optB88-vdW//rev-vdW-DF2 gives CH2CC(ads) → CHCC(ads) + H(ads) on Al3Sc(111) with mixed Al/Sc termination (remark: the same calculation in rev-vdW-DF2 missed its lab check) a forward activation barrier from the adsorbed reactant of 0.49 eV.
DFT-r2SCAN gives the midpoint of the γ-line for 1/6[11-2] slip on (111) in a disordered fcc Al0.917Cu0.083 solid solution (segregation not included) (remark: not checked against measurements) a generalized stacking fault energy (GSFE) of 200 mJ/m².
r2SCAN with spin–orbit coupling gives SrPd3O4 (#223) (DFT-r2SCAN optimised crystal structure) (remark: it has a gap, or nearly one, in some functional, so may be no metal) a ⟨v_F⟩ of 1.79 ×10⁵ m/s.
detailed balance with unit sticking on RPBE//rev-vdW-DF2 predicts that surface-bound AlH(CH3)2 on aluminum-terminated Al3Ta(110) (remark: the same calculation in rev-vdW-DF2 missed its lab check on binding energies) has a log₁₀ of the desorption rate coefficient in s⁻¹ at 200 °C of 8.3, a log₁₀ of the desorption rate coefficient in s⁻¹ at 300 °C of 10.0 and a log₁₀ of the desorption rate coefficient in s⁻¹ at 400 °C of 11.2.